Simulation summary

formula; space group; system; theory; remark; result
4H-SiC; P6₃mc, No. 186; aluminum substitutional on silicon, 4H polytype, charge 0, spin 1/2, on the hexagonal site of Si, about C1 symmetry, nucleus: C with 3 Si at 1.85 to 1.86 Å and 1 Al at 2.01 Å, with the most spin; DD-PBE0 on HSE06 geometries; "the cell is far too small for this state; sensitive to the k-mesh; rough, as it's sensitive to the k-mesh"; "carbon-13 contact hyperfine coupling 6.70 MHz; axial component b of the carbon-13 hyperfine tensor (A∥ = a + 2b) 10.0 MHz"
diamond (C); -; substitutional fluorine atom, charge +2, spin 1/2, about C3v symmetry, nucleus: C with 4 C at 1.53 to 1.57 Å, 2.31 Å from the atom with the most spin, mean of 3 alike; PBEsol on HSE06 geometries; -; "carbon-13 contact hyperfine coupling 10.9 MHz; axial component b of the carbon-13 hyperfine tensor (A∥ = a + 2b) 2.02 MHz; net spin within the atom's Voronoi cell 0.015 electrons"